Simulation summary

AgCuInMg [F-43m, #216] was studied in PET-MAD-S 1.6 (machine-learned potential), where its frequency of the lowest Γ-point optical mode (negative values denote imaginary frequencies) equals 82.50 cm⁻¹.

NaLi3Te2 [P-4m2] was studied in DFT (LDA), where its theoretical electronic band gap equals 2.5 eV.

BaCaOS [P63mc] was studied in DFT (r2SCAN), where its total (electronic + ionic) dielectric constant equals 10.

Ge3Si11 [R3m, #160] (uniaxial strain ∥ [1-100]: +2.4%) was studied in hybrid DFT (HSE06) (remark: without LO-TO splitting), where its highest-frequency Γ mode without LO–TO splitting equals 509 cm⁻¹.

SrMg2As2 [I4/mmm] was studied in DFT-PBEsol (remark: doubtful), where its total (electronic + ionic) dielectric constant equals 34.

Within hybrid DFT (HSE06), CdPb4STe4 [R-3m, #166] (biaxial ε∥ = +0.8%, (0001) plane) is found to have a mean atomic volume of 32 A^3/atom.

Within DFT-PBEsol, Ba3Na3P2Sb [P-62m, #189] (remark: doubtful) is found to have a mean clamped-ion dielectric constant of 9.300 and a polarization-averaged long-wavelength refractive index of 3.050.

Within DFT-PBEsol, Ga3InSc4Sr4 [I4mm, #107] is found to have a B0 of 39 GPa.

Within DFT (r2SCAN), Au2InSbSn2 [P-4m2, #115] is found to have a mean atomic volume of 25 A^3/atom.

Within r²SCAN+rVV10, CaPSr [P2/m, #10] is found to have a mean atomic volume of 38 A^3/atom.

CaRuZn2 [P4/mmm, #123] was studied in SOGGA11, where its DOS within ~0.2 eV of EF equals 0.618 states/eV per atom, its average vF equals 2.669 10⁵ m/s, its G_VRH equals 37.98 GPa, its isotropic Young's modulus in the Voigt–Reuss–Hill (VRH) scheme equals 96.81 GPa, its stiffness matrix element C11 equals 106.2 GPa and its stiffness matrix element C12 equals 71.53 GPa.

Within DFT-PBEsol, Cl4In2NaTl [P2/m, #10] (remark: without LO-TO splitting) is found to have a highest-frequency Γ mode without LO–TO splitting of 170 cm⁻¹.